Simulation summary

Nb2V3Al (space group P63/mmc) by r2SCAN => width of the hyperbolic frequency range 0.00 eV, average imaginary part of the interband relative permittivity (800–2500 nm) 53
SrLa2MgN (space group P4/mmm) by r²SCAN+rVV10 => width of the hyperbolic frequency range 0.00 eV, average imaginary part of the interband relative permittivity (800–2500 nm) 23
CuHgPaTe3 (space group P21/m) by r²SCAN+rVV10 => electric field gradient (EFG) Vzz at copper nuclei 2.02 ×10²¹ V/m², Cu quadrupolar asymmetry parameter ηQ 0.43, Cu quadrupolar coupling constant CQ (absolute value) 10.7 MHz, maximum copper nuclear quadrupole resonance (NQR) frequency 5.53 MHz
MnGa (space group I4/mmm) by r2SCAN => elastic constant C11 145 GPa, elastic constant C12 25.9 GPa, elastic constant C13 52.0 GPa, elastic constant C33 143 GPa, elastic constant C44 42.4 GPa, elastic constant C66 37.9 GPa